When a freestanding Hf0.5Zr0.5O2 membrane with (-101) faces and 8 cation layers, derived from the monoclinic P21/c polymorph (ordering: alternating Hf/Zr planes, cell: 2×1, adsorbates: none) is calculated with one-shot HSE06 on r²SCAN+rVV10 orbitals and geometries (remark: this method missed its lab check; the k-mesh can miss a band edge), the depth of the bulk valence band maximum below the average of the two surface vacuum levels is 7.44 eV.
We ran scalar-relativistic LDA on a pair of neutral Al and Pt atoms in vacuum (lowest state found, E(AB) − E(A) − E(B)) (remark: not checked against measurements; lacks spin-orbit coupling, which matters here) and found that its interatomic potential at 1.5 Å is 6.293 eV, its interatomic potential at 1.6 Å is 1.591 eV, its interatomic potential at 1.8 Å is -3.307 eV and its interatomic potential at 2 Å is -5.011 eV.
We ran LAK on r²SCAN geometries on a Ga atom (bonded to 4 O; 2.51 Å from the defect) at interstitial H (charge -1; as a hydroxyl; nearest metals Ga at 2.5 Å, Zn at 2.5 Å, Ga at 2.6 Å, In at 3.0 Å and Zn at 3.4 Å) in a-InGaZnO (In:Ga:Zn = 1:3:2) (remark: such values missed their lab check; a learned potential made the glass; metals trap two of the electrons, and in HSE06 such forms are almost never as stable as charge +1) and found that its NQCC C_Q for Ga-71 is 25.2 MHz.
We ran HSE06 ΔSCF on r²SCAN geometries on an In atom (with a share of the trapped electrons; neighbours O at 2.09, 2.11, 2.11 and 2.13 Å; nearest metal In at 2.83 Å; 2.08 Å from the defect) at an O vacancy holding one H (charge -1; as H on metal; the missing O was bonded to 2 In and 1 Ga; nearest metals In at 1.8 Å, In at 2.1 Å, Ga at 2.1 Å, In at 3.7 Å and Ga at 3.7 Å) in amorphous oxide of In and Ga in the atomic ratio 1:1 (remark: not checked against measurements; a learned potential made the glass; metals trap two of the electrons, and in HSE06 such forms are almost never as stable as charge +1; without the cell's charged background, about 0.2 eV higher per unit of positive charge) and found that its core-electron binding energy shift ΔCEBE of In 3d from the In mean in the defect-free film is -0.35 eV.
When YRu3B2 [P6/mmm] (r2SCAN structure) is calculated with HSE, the ρ₀λ product along a (constant mean free path approximation) is 12.8 ×10⁻¹⁶ Ω m², the ρ₀λ product along c (constant mean free path approximation) is 7.74 ×10⁻¹⁶ Ω m² and the ratio λ/⟨σ⟩ of mean free path to direction-averaged conductivity (constant λ) is 10.5 ×10⁻¹⁶ Ω m².
We ran r²SCAN+rVV10 on a gain peak (mostly the As-H stretch of AsH2 bonded to Si) in the infrared difference spectrum (after less before, reacting groups only, field normal to the surface, 20 cm-1 line width) of the step AsH3(g) → AsH2* + H* (at neighbouring atoms of two dimers in one row (bare Si and bare Ge)) on clean Si(001)-(2×1) surface (computational cell 2.4 nm² in area) (remark: not checked against measurements; this method's intensities are noisy on Si and Ge, and weak ones by twofold or more; the product may have lower forms) and found that its IR band strength gained per cell, quoted for a single line with the same peak height is 4.3 km/mol.
When polar orthorhombic (Pca21) Hf0.5Zr0.5O2 with Sc on 6.25% of the cation sites and compensating vacancies on 1.56% of the O sites ((111) film at -1% biaxial strain, one quasi-random Hf15Zr15Sc2O63 cell, single domain, axis 1 the long one and 3 along the polarization as counted from fluorite) is calculated with GGA-PBEsol (remark: not checked against measurements), the clamped-film piezoelectric coefficient d33,f along the film normal is -2.01 pm/V.
We ran rev-vdW-DF2 on an ordered monolayer of the phosphonic acid C6H7O3P (R-PO(OH)2 → RPO3H* + H*, R = phenyl, H* on a surface anion) on pristine (0001) face of the α polymorph of Al2O3 (surface density 2.56 molecules per nm², 1 in each cell) (remark: this kind of calculation missed its lab check; such changes were mostly too negative; protons moved, so the layer isn't quite the equation's product; includes a rearrangement of the surface) and found that its work function shift ΔΦ on coating (vacuum-level step, excluding band bending) is -0.55 eV.